* SbInS3 (P21/m): DFT (PBEsol) a 6.596 angstrom, b-axis lattice constant 3.823 angstrom, c 9.587 angstrom, theoretical density 4.572 g/cm^3, mean nearest-neighbour (NN) spacing 2.609 angstrom, ∠(a, c) of the conventional cell 91.06 degrees
* AgSnBi (F-43m): DFT (PBEsol) C44 4.56 GPa, Poisson's ratio (Voigt–Reuss–Hill average) 0.442, longitudinal wave velocity of the polycrystalline aggregate 2.881 km/s, transverse elastic wave velocity in the polycrystal 0.932 km/s, θ_D^el 105.9 K
* In3GaAsPSb2 (Cm), -1% (001) biaxial strain: r2SCAN meta-GGA elastic strain energy 1.747 meV per atom, average in-plane stress (tensile positive) -0.963 GPa
* K5AuI2Br2 (Cm): WC (remark: doubtful: it includes the strain energy of another functional's geometry) ΔH_mix relative to K5AuI4 (C2/m) and K5AuBr4 (C2/m) 3.544 meV per atom
* ditantalum silicide (Ta2Si) (P63/mmc): DFT-LDA theoretical bandgap 0.0 eV [experimental value: Ta2Si (I4/mcm): band gap = 0 eV (metallic, no gap)]
* Bi4P2Se3S (Cm): r2SCAN meta-GGA hole conductivity effective mass (directional harmonic mean) 0.301 m₀, Γ-point frequency of the computational cell's topmost phonon branch 439.9 cm⁻¹
* SrMg3La2 (P4/mmm): optPBE-vdW volume per atom 33 Å3/atom
* MgNbCo2 (P4/mmm), on the lattice of MgNbPt2: HSEsol (remark: without LO-TO splitting) top zone-centre optical mode 238 cm⁻¹
* PtCu2Al (P4/mmm): DFT (PBEsol) incompressibility 187 GPa
* MgTiPd2 (Fm-3m): r2SCAN meta-GGA ΔH_f -0.6 eV/atom
* Sn2TiS3Se3 (P3m1): r²SCAN+rVV10 theoretical smallest direct gap 0.542 eV
* polonium dioxide (PoO2) (Fm-3m), +3% (001) biaxial strain: SOGGA elastic strain energy 26.68 meV per atom, average in-plane stress (tensile positive) 10.58 GPa
* BeCd2Te3 (P3m1): r2SCAN meta-GGA theoretical density 5.513 g/cm^3, mean nearest-neighbour (NN) spacing 2.644 angstrom, a 4.414 angstrom, c 22.01 angstrom, mean distance between the beryllium site and the 4 closest atoms 2.588 angstrom
* TeSO6 (R-3), lattice fixed to that of TeSeO6: r2SCAN meta-GGA theoretical bandgap 1.3 eV
* KBr2Cl (R-3m): PET-OMAD-S (machine-learned potential) C11 10.88 GPa, C12 10.20 GPa, C13 8.24 GPa, C33 18.99 GPa, C44 0.05 GPa, Γ-point frequency of the computational cell's topmost phonon branch 211.2 cm⁻¹
* MgCd2BeSe4 (Pm): HLE17 conduction-band effective mass 0.20 m₀
* Al4GeHfO10 (Amm2), at 5 GPa: HSE06 hybrid DFT wavenumber of the lowest-lying optical phonon at the Brillouin zone centre (negative if imaginary) 127.6 cm⁻¹
* SrCaPtAu (F-43m): BLYP volume per atom 26 Å3/atom
* MgPb2S3 (Immm): DFT (PBEsol) incompressibility 63 GPa
* Al2Ga2SbAs3 (Pmm2): optB88-vdW ΔH_f -0.4 eV/atom
* YLuV2Se8 (I-4), +1.5% (001) biaxial strain, out-of-plane dimension fixed: DFT (PBEsol) (remark: without LO-TO splitting) top zone-centre optical mode 331 cm⁻¹
* WNi6In (P4/mmm): r2SCAN meta-GGA basal-plane ρ_e-ph at 300 K 44.53 uOhm cm, ρ_c (phonon-limited, 300 K) 62.00 uOhm cm, electron-phonon interaction constant lambda 0.290, electron mean free path at 300 K 4.191 nm
* LaY2In3 (P4/mmm): HSE06 hybrid DFT theoretical bandgap 0.0 eV
* Ti2NiPtGe2 (P-4m2): DFT (PBEsol) incompressibility 163 GPa